Within RPBE, hexagonal tantalum nitride TaN in P$\bar{6}$2m, hexagonal (ε phase, tension parallel to [2$\bar{1}$$\bar{1}$0] under uniaxial-stress conditions) is found to have a true stress at 15% tensile strain of 46.5 GPa, a true stress at 17.5% tensile strain of 50.2 GPa, a true stress at 20% tensile strain of 51.2 GPa, a true stress at 20.6% tensile strain of 51.2 GPa and a true stress at 21.2% tensile strain of 44.4 GPa.

Within DFT (PBEsol), cubic beryllium selenide BeSe in F$\bar{4}$3m, cubic (tensile loading in the [111] direction, uniaxial stress state) is found to have a true stress at 1% tensile strain of 1.55 GPa, a true stress at 2.5% tensile strain of 3.76 GPa, a true stress at 5% tensile strain of 7.15 GPa, a true stress at 7.5% tensile strain of 10.0 GPa, a true stress at 10% tensile strain of 12.3 GPa and a true stress at 12.5% tensile strain of 13.7 GPa.

Within RPBE, an ordered substitutional alloy with Zr occupying 1/16 of the Ru sites in Ru in P6$_3$/mmc, hexagonal (neutral Ru$_{15}$Zr supercell, space group P$\bar{6}$m2, uniaxial tension along [0001], all other stress components relaxed) is found to have a true stress at 1% tensile strain of 4.34 GPa, a true stress at 2.5% tensile strain of 10.4 GPa, a true stress at 5% tensile strain of 18.9 GPa, a true stress at 7.5% tensile strain of 25.6 GPa, a true stress at 10% tensile strain of 29.0 GPa and a true stress at 12.5% tensile strain of 29.6 GPa.

Within RPBE, cubic barium fluoride BaF$_2$ in Fm$\bar{3}$m, cubic (fluorite structure, uniaxial tension along [100], all other stress components relaxed) is found to have a true stress at 1% tensile strain of 0.63 GPa, a true stress at 2.5% tensile strain of 1.57 GPa, a true stress at 5% tensile strain of 3.17 GPa, a true stress at 7.5% tensile strain of 4.80 GPa, a true stress at 10% tensile strain of 6.44 GPa and a true stress at 12.5% tensile strain of 8.11 GPa.